PBEsol gives the α-uranium disilicide(100) surface (5.8 Å slab) a work function of 3.75 eV. In experiments on USi2 (phase not stated), the work function is 3 eV (thermionic emission).
PET-OMat-S (machine-learned potential) predicts that TaNbMoP3 (tantalum niobium molybdenum phosphide) [Cm] has a volume of 15.5 Å³ per atom.
r²SCAN+D3(BJ)-ATM predicts that the AlAs2Ga5P4(010) surface [Cm] (5.8 Å slab) has a computed smallest direct gap of 0.851 eV.
PBEsol predicts that Zn substituting for Pt (site 3 of 5) in Mg3Pt12Bi [P4/mmm] (1 in 24) has a density of states within about 0.4 eV of the Fermi level of 0.586 states/eV per atom.